Simulation summary

According to DFT (r2SCAN), monoclinic YAu3O6 (yttrium gold oxide) (space group C2/c, #15) has a density of 9.18 g/cm³, an energy above competing phases of -14 meV/atom and a cohesive energy of 4.27 eV/atom.

According to DFT (r2SCAN), triclinic KP3I4 (space group P-1, #2) has a density of 3.48 g/cm³, an energy above competing phases of 44 meV/atom and a cohesive energy of 2.44 eV/atom.